- Cu2ZnSnS2Se2 [Fmm2]: PBEsol (remark: without LO-TO splitting) highest zone-center phonon 308 cm-1